1. PbHgSe (space group P4/nmm): MGGAC calculated band gap Eg 0.00 eV